Al₂VO₅ (001) surface in Cmcm, 4.8 Å film
functional: PET-OMat-S (machine-learned potential)
E_surf: 1.5 J/m2